DFT results

Task: estimate the MACE-MPA-0 (machine-learned potential) result for ScZnAlO4 (R3m).
Answer: arithmetic mean of the Voigt and Reuss shear moduli 67.23 GPa, E<sub>VRH</sub> 178.4 GPa, C<sub>11</sub> 270.1 GPa, C<sub>12</sub> 125.0 GPa, C<sub>13</sub> 118.9 GPa and C<sub>33</sub> 276.3 GPa

Task: estimate the DFT (PBEsol) result for ordered Sn<sub>0.5</sub>Si<sub>0.5</sub>C (P-4m2).
Answer: arithmetic mean of the Voigt and Reuss shear moduli 122.2 GPa, E<sub>VRH</sub> 297.2 GPa, mixing energy relative to SiC and SnC in the F-43m structure 98.81 meV per atom, Poisson's ratio ν<sub>H</sub> in the Hill approximation 0.216, polycrystalline longitudinal elastic wave velocity v<sub>l</sub> 7.830 km s⁻¹ and transverse wave speed c<sub>T</sub> in a polycrystalline solid 4.711 km s⁻¹

Q: What does MACE-MPA-0 (machine-learned potential) give for La2Si3N4O3 (P-421m)?
A: The arithmetic mean of the Voigt and Reuss shear moduli is 81.36 GPa, the E<sub>VRH</sub> is 208.4 GPa, the C<sub>11</sub> is 285.5 GPa, the C<sub>12</sub> is 110.4 GPa, the C<sub>13</sub> is 100.7 GPa and the C<sub>33</sub> is 236.2 GPa.

Task: estimate the PET-OMat-S (machine-learned potential) result for Ge<sub>3</sub>Si<sub>11</sub> (Imm2).
Answer: arithmetic mean of the Voigt and Reuss shear moduli 57.83 GPa, E<sub>VRH</sub> 140.1 GPa, Poisson's ratio ν<sub>H</sub> in the Hill approximation 0.211 and hardness (Vickers, empirical estimate) 8.732 GPa

Task: estimate the MACE-MPA-0+D3(BJ) (machine-learned potential) result for Ga<sub>5</sub>AlSb<sub>2</sub>As<sub>4</sub> (P1).
Answer: arithmetic mean of the Voigt and Reuss shear moduli 30.33 GPa, E<sub>VRH</sub> 78.57 GPa, max. Γ phonon freq. (computed cell) 340.0 cm-1, mixing energy relative to Ga<sub>5</sub>AlSb<sub>6</sub> and Ga<sub>5</sub>AlAs<sub>6</sub> in the C222 structure 17.06 meV per atom, Poisson's ratio ν<sub>H</sub> in the Hill approximation 0.295 and hardness (Vickers, empirical estimate) 4.580 GPa

Task: estimate the PET-OMat-S (machine-learned potential) result for Mn<sub>2</sub>CuSn (Ama2).
Answer: arithmetic mean of the Voigt and Reuss shear moduli 45.53 GPa, E<sub>VRH</sub> 111.3 GPa, Poisson's ratio ν<sub>H</sub> in the Hill approximation 0.222, polycrystalline longitudinal elastic wave velocity v<sub>l</sub> 3.925 km s⁻¹, transverse wave speed c<sub>T</sub> in a polycrystalline solid 2.346 km s⁻¹ and θ<sub>D</sub> from elastic constants 315.8 K

Q: What does SevenNet-l3i5 (machine-learned potential) give for Al2In2PAs3 (Amm2)?
A: The arithmetic mean of the Voigt and Reuss shear moduli is 28.91 GPa, the E<sub>VRH</sub> is 74.41 GPa, the mixing energy relative to In<sub>4</sub>PAs<sub>3</sub> and Al<sub>4</sub>PAs<sub>3</sub> in the Amm2 structure is 6.500 meV per atom, the Poisson's ratio ν<sub>H</sub> in the Hill approximation is 0.287, the hardness (Vickers, empirical estimate) is 4.365 GPa and the polycrystalline longitudinal elastic wave velocity v<sub>l</sub> is 4.711 km s⁻¹.

Task: estimate the MACE-MPA-0 (machine-learned potential) result for Al<sub>6</sub>Ga<sub>2</sub>PAs<sub>7</sub> (Cm).
Answer: arithmetic mean of the Voigt and Reuss shear moduli 35.89 GPa, E<sub>VRH</sub> 93.85 GPa, max. Γ phonon freq. (computed cell) 394.6 cm-1, mixing energy relative to Ga<sub>8</sub>PAs<sub>7</sub> and Al<sub>8</sub>PAs<sub>7</sub> in the Cm structure 1.662 meV per atom, Poisson's ratio ν<sub>H</sub> in the Hill approximation 0.307 and hardness (Vickers, empirical estimate) 5.420 GPa

Task: estimate the EAM (force field) result for Pd<sub>2</sub>PtNi<sub>12</sub> (C2/m).
Answer: arithmetic mean of the Voigt and Reuss shear moduli 66.01 GPa, E<sub>VRH</sub> 175.8 GPa, max. Γ phonon freq. (computed cell) 299.0 cm-1, mixing energy relative to PdNi<sub>4</sub> and PtNi<sub>4</sub> in the R-3m structure 12.30 meV per atom, Poisson's ratio ν<sub>H</sub> in the Hill approximation 0.332 and polycrystalline longitudinal elastic wave velocity v<sub>l</sub> 5.006 km s⁻¹

Q: What does DFT (PBEsol) give for ordered Ge<sub>0.25</sub>Si<sub>0.75</sub>O<sub>2</sub> (P2/m)?
A: The arithmetic mean of the Voigt and Reuss shear moduli is 185.7 GPa and the E<sub>VRH</sub> is 454.9 GPa.

Task: estimate the MACE-MPA-0 (machine-learned potential) result for RuCoIr<sub>2</sub>Si<sub>8</sub> (Cmmm).
Answer: arithmetic mean of the Voigt and Reuss shear moduli 24.40 GPa, E<sub>VRH</sub> 69.83 GPa and max. Γ phonon freq. (computed cell) 354.5 cm-1

Q: What does PET-OMAD-S (machine-learned potential) give for In4Ga2Al3Sb3As6 (Cm)?
A: The arithmetic mean of the Voigt and Reuss shear moduli is 25.92 GPa, the E<sub>VRH</sub> is 66.91 GPa, the max. Γ phonon freq. (computed cell) is 314.4 cm-1 and the mixing energy relative to Ga<sub>2</sub>AlSbAs<sub>2</sub> and In<sub>2</sub>AlSbAs<sub>2</sub> in the P3m1 structure is 1.463 meV per atom.

Q: What does PET-OMat-S (machine-learned potential) give for ordered Zn<sub>0.5</sub>Cd<sub>0.5</sub>S (P-4m2)?
A: The arithmetic mean of the Voigt and Reuss shear moduli is 24.69 GPa, the E<sub>VRH</sub> is 65.14 GPa, the mixing energy relative to CdS and ZnS in the F-43m structure is 17.47 meV per atom, the Poisson's ratio ν<sub>H</sub> in the Hill approximation is 0.319, the polycrystalline longitudinal elastic wave velocity v<sub>l</sub> is 4.616 km s⁻¹ and the transverse wave speed c<sub>T</sub> in a polycrystalline solid is 2.379 km s⁻¹.

Q: What does MACE-MPA-0+D3(BJ) (machine-learned potential) give for scandium aluminate (R3c)?
A: The arithmetic mean of the Voigt and Reuss shear moduli is 105.2 GPa, the E<sub>VRH</sub> is 264.9 GPa, the C<sub>11</sub> is 378.5 GPa, the C<sub>12</sub> is 166.2 GPa, the C<sub>13</sub> is 95.05 GPa and the C<sub>33</sub> is 243.7 GPa.
Experiment gives ScAlO3 (perovskite, Pnma) a shear modulus of 140 GPa (isotropic aggregate value).

Q: What does SevenNet-0 (machine-learned potential) give for Sc3CdAg2Sn3 (Amm2)?
A: The arithmetic mean of the Voigt and Reuss shear moduli is 13.79 GPa, the E<sub>VRH</sub> is 38.94 GPa, the max. Γ phonon freq. (computed cell) is 182.0 cm-1 and the mixing energy relative to ScAgSn and ScCdSn in the P-62m structure is -11.27 meV per atom.

Task: estimate the SevenNet-l3i5 (machine-learned potential) result for WMoGeSi<sub>3</sub> (Amm2).
Answer: arithmetic mean of the Voigt and Reuss shear moduli 94.21 GPa and E<sub>VRH</sub> 246.7 GPa